Calculated properties

Formula; Space group; Method; Result
NbOBr2; C2; r2SCAN+rVV10; "mh* along the heaviest direction 31.763 m₀; energy separation to the next band at the valence band maximum 1.51 eV; average in-plane me* 0.69 m₀"
Li3CuS2; Ibam; r2SCAN+rVV10; "mh* along the heaviest direction 1.84 m₀; energy separation to the next band at the valence band maximum 0.44 eV; smallest vertical gap to the next band up among states near the conduction band edge 0.65 eV; minimum splitting between the top two valence bands near the VBM 0.37 eV"
MnBr3; P3_1; r2SCAN+rVV10; "mh* along the heaviest direction 1.82 m₀; energy separation to the next band at the valence band maximum 0.38 eV; smallest vertical gap to the next band up among states near the conduction band edge 0.03 eV; minimum splitting between the top two valence bands near the VBM 0.06 eV"
PbGe3Te4; R3m; r2SCAN meta-GGA; "mh* along the heaviest direction 0.41 m₀; hole DOS mass 1.48 m₀; energy separation to the next band at the valence band maximum 1.06 eV; minimum splitting between the top two valence bands near the VBM 0.32 eV; hole Fermi surface complexity factor 10.4"
Ra2Pb(BO3)2; C2/m; r2SCAN meta-GGA; "mh* along the heaviest direction 16.15 m₀; energy separation to the next band at the valence band maximum 1.04 eV; smallest vertical gap to the next band up among states near the conduction band edge 0.79 eV; minimum splitting between the top two valence bands near the VBM 0.87 eV"
rock-salt MgSe; -; r2SCAN meta-GGA; "mh* along the heaviest direction 0.826 m₀; energy separation to the next band at the valence band maximum 0.00 eV"
SrSnS3; Pnma; r2SCAN+rVV10; "mh* along the heaviest direction 31.28 m₀; energy separation to the next band at the valence band maximum 0.03 eV; smallest vertical gap to the next band up among states near the conduction band edge 0.00 eV; minimum splitting between the top two valence bands near the VBM 0.00 eV; absolute CBM offset between spin channels 0.00 eV; absolute VBM offset between spin channels 0.00 eV"
NaScO2; I4_1/amd; r2SCAN meta-GGA; "mh* along the heaviest direction 3.61 m₀; energy separation to the next band at the valence band maximum 0.04 eV; smallest vertical gap to the next band up among states near the conduction band edge 1.13 eV; minimum splitting between the top two valence bands near the VBM 0.00 eV; mean effective mass m* of the heavier charge carrier 2.54 m₀; ⟨m*⟩(heavier carrier)/⟨m*⟩(lighter carrier) 3.12"